{"formula": "Ge1 Hf1 Pt1", "sg": "#62", "xc": "r2SCANh", "remark": "doubtful: it includes the strain energy of another functional's geometry", "ΔE relative to F-43m [meV atom⁻¹]": 115.3}
{"formula": "Ag1 Au1 Sn1", "sg": "#107", "xc": "WC", "remark": "doubtful: it includes the strain energy of another functional's geometry", "ΔE relative to F-43m [meV atom⁻¹]": -8.80}
{"formula": "Au1 In1 Sn1", "sg": "#131", "xc": "PBEsol+D3", "remark": "doubtful: it includes the strain energy of another functional's geometry", "ΔE relative to F-43m [meV atom⁻¹]": -9.84}
{"formula": "TiPtSi", "sg": "P-62m", "xc": "HSE06", "remark": "doubtful: it includes the strain energy of another functional's geometry", "ΔE relative to F-43m [meV atom⁻¹]": 29.37}
{"formula": "Al1 Cu1 Ga1", "sg": "#107", "xc": "r2SCAN", "remark": "doubtful: two programs disagree under PBEsol", "ΔE relative to F-43m [meV atom⁻¹]": 146.6}
{"formula": "ZrPtGe", "sg": "P63mc", "xc": "SCAN", "remark": "doubtful: it includes the strain energy of another functional's geometry", "ΔE relative to F-43m [meV atom⁻¹]": 88.07}